Computed values

Sc2NiCu in Fm-3m, spin-orbit: if heavy by phonons alone in r2SCAN, at 300 K => ρph(300 K) from r2SCAN with any SOC correction 16.40 μΩ-cm, electron λ_mfp (300 K, r2SCAN, any SOC correction applied) 5.2 nm
Hf2ZrB4N in R-3m, spin-orbit: if heavy by the Boltzmann equation for a metal (on r2SCAN's electron-phonon coupling, with PBEsol's spin-orbit correction) => ρph(300 K) from r2SCAN with any SOC correction 12.59 μΩ-cm, phonon-limited resistivity along the most conductive direction at 300 K 12.55 μΩ-cm, ratio of the largest to the smallest principal resistivity 1.01, electron λ_mfp (300 K, r2SCAN, any SOC correction applied) 13.5 nm, r2SCAN Drude scattering time τ of electrons at 300 K, including any SOC correction 15.4 fs, ρ(300 K) for 8 nm × 8 nm wire (r2SCAN, SOC-corrected where applicable) 32.2 μΩ-cm
YGaAl in P-6m2, spin-orbit: if heavy by phonons alone in r2SCAN, at 300 K => ρph(300 K) from r2SCAN with any SOC correction 21.49 μΩ-cm, electron λ_mfp (300 K, r2SCAN, any SOC correction applied) 7.5 nm
Ti2CBr2 in P-3m1, spin-orbit: if heavy by phonons alone in r2SCAN, at 300 K => ρph(300 K) from r2SCAN with any SOC correction 42.35 μΩ-cm, electron mean free path at 300 K 12.2 nm
Zr4P3Te in P-6m2, spin-orbit: if heavy by the Boltzmann equation for a metal (on r2SCAN's electron-phonon coupling, with PBEsol's spin-orbit correction) => ρph(300 K) from r2SCAN with any SOC correction 30.98 μΩ-cm, minimum over directions of the phonon-limited resistivity ρ at 300 K (r2SCAN, with SOC correction if any) 25.63 μΩ-cm, ratio of worst-direction to best-direction resistivity in r2SCAN, after any SOC correction 2.07, electron λ_mfp (300 K, r2SCAN, any SOC correction applied) 7.0 nm, r2SCAN Drude scattering time τ of electrons at 300 K, including any SOC correction 12.0 fs, ρ(300 K) for 8 nm × 8 nm wire (r2SCAN, SOC-corrected where applicable) 43.0 μΩ-cm
WRhPt in Imm2, spin-orbit: if heavy by the Boltzmann equation for a metal (on r2SCAN's electron-phonon coupling, with PBEsol's spin-orbit correction) => ρph(300 K) from r2SCAN with any SOC correction 13.39 μΩ-cm, minimum over directions of the phonon-limited resistivity ρ at 300 K (r2SCAN, with SOC correction if any) 7.77 μΩ-cm, ratio of worst-direction to best-direction resistivity in r2SCAN, after any SOC correction 4.23, electron λ_mfp (300 K, r2SCAN, any SOC correction applied) 7.7 nm, r2SCAN Drude scattering time τ of electrons at 300 K, including any SOC correction 9.4 fs, 300 K nanowire resistivity for a square cross section 8 nm on a side 11.8 μΩ-cm
Be4AsTe3 in I-42m, spin-orbit: if heavy by the Boltzmann equation for a metal (on r2SCAN's electron-phonon coupling, with PBEsol's spin-orbit correction) => ρph(300 K) from r2SCAN with any SOC correction 40.61 μΩ-cm, minimum over directions of the phonon-limited resistivity ρ at 300 K (r2SCAN, with SOC correction if any) 40.48 μΩ-cm, ratio of worst-direction to best-direction resistivity in r2SCAN, after any SOC correction 1.00, electron λ_mfp (300 K, r2SCAN, any SOC correction applied) 6.6 nm, electron mean free time in the Drude model at 300 K 10.7 fs, ρ(300 K) for 8 nm × 8 nm wire (r2SCAN, SOC-corrected where applicable) 61.2 μΩ-cm
Cu6AlSi in Pmm2, spin-orbit: if heavy by phonons alone in r2SCAN, at 300 K => ρph(300 K) from r2SCAN with any SOC correction 6.26 μΩ-cm, electron λ_mfp (300 K, r2SCAN, any SOC correction applied) 15.3 nm
SrCuGa3 in I4mm, spin-orbit: if heavy by phonons alone in r2SCAN, at 300 K => ρph(300 K) from r2SCAN with any SOC correction 12.41 μΩ-cm, electron λ_mfp (300 K, r2SCAN, any SOC correction applied) 10.3 nm
LiTi3N4 in Pm-3m, spin-orbit: if heavy by phonons alone in r2SCAN, at 300 K => ρph(300 K) from r2SCAN with any SOC correction 23.76 μΩ-cm, electron λ_mfp (300 K, r2SCAN, any SOC correction applied) 7.0 nm
AcZnIn in P63mc, spin-orbit: if heavy by the Boltzmann equation for a metal (on r2SCAN's electron-phonon coupling, with PBEsol's spin-orbit correction) => ρph(300 K) from r2SCAN with any SOC correction 53.29 μΩ-cm, minimum over directions of the phonon-limited resistivity ρ at 300 K (r2SCAN, with SOC correction if any) 39.47 μΩ-cm, ratio of worst-direction to best-direction resistivity in r2SCAN, after any SOC correction 4.51, electron λ_mfp (300 K, r2SCAN, any SOC correction applied) 30.4 nm, electron mean free time in the Drude model at 300 K 34.7 fs, ρ(300 K) for 8 nm × 8 nm wire (r2SCAN, SOC-corrected where applicable) 112.3 μΩ-cm
NaAgAl3Si in P4/nmm, spin-orbit: if heavy by phonons alone in r2SCAN, at 300 K => ρph(300 K) from r2SCAN with any SOC correction 20.73 μΩ-cm, electron λ_mfp (300 K, r2SCAN, any SOC correction applied) 16.4 nm
Nb3Be2Ge2 in Immm, spin-orbit: if heavy by phonons alone in r2SCAN, at 300 K => ρph(300 K) from r2SCAN with any SOC correction 25.34 μΩ-cm, electron λ_mfp (300 K, r2SCAN, any SOC correction applied) 7.0 nm
Sc2BiSb in R-3m, spin-orbit: if heavy by the Boltzmann equation for a metal (on r2SCAN's electron-phonon coupling, with PBEsol's spin-orbit correction) => ρph(300 K) from r2SCAN with any SOC correction 21.94 μΩ-cm, minimum over directions of the phonon-limited resistivity ρ at 300 K (r2SCAN, with SOC correction if any) 21.91 μΩ-cm, ratio of worst-direction to best-direction resistivity in r2SCAN, after any SOC correction 1.00, electron λ_mfp (300 K, r2SCAN, any SOC correction applied) 23.2 nm, r2SCAN Drude scattering time τ of electrons at 300 K, including any SOC correction 36.8 fs, ρ(300 K) for 8 nm × 8 nm wire (r2SCAN, SOC-corrected where applicable) 82.9 μΩ-cm
HfPd5Al2 in I4/mmm, spin-orbit: if heavy by the Boltzmann equation for a metal (on r2SCAN's electron-phonon coupling, with PBEsol's spin-orbit correction) => ρph(300 K) from r2SCAN with any SOC correction 18.13 μΩ-cm, phonon-limited resistivity along the most conductive direction at 300 K 14.59 μΩ-cm, ratio of the largest to the smallest principal resistivity 2.41, electron λ_mfp (300 K, r2SCAN, any SOC correction applied) 12.3 nm, r2SCAN Drude scattering time τ of electrons at 300 K, including any SOC correction 18.6 fs, ρ(300 K) for 8 nm × 8 nm wire (r2SCAN, SOC-corrected where applicable) 28.1 μΩ-cm
Sc2ZnC in P4/nmm, spin-orbit: if heavy by phonons alone in r2SCAN, at 300 K => ρph(300 K) from r2SCAN with any SOC correction 38.57 μΩ-cm, electron λ_mfp (300 K, r2SCAN, any SOC correction applied) 8.9 nm